First-principles data

Task: estimate the BEEF-vdW result for orthorhombic TaTi3V2Cu2 (Pmm2).
Answer: formation energy 0.04 eV/atom